Calculated properties

crystal & case & theory & remark & share of the conduction band edge on As [%] & spin splitting of the conduction band edge (minority minus majority) [eV] \\
\hline
2H-MoTe$_{2}$ (P63/mmc) substitutionally doped with arsenic to 2.6×10²⁰ cm⁻³ (1% of the tellurium sites) & ordered uncharged dopants in a bulk layered crystal, r2SCAN+rVV10-optimized lattice of the undoped material, spin-orbit effects ignored & LAK on r²SCAN+rVV10 geometries & not checked against measurements & 0.1 & 0.007 \\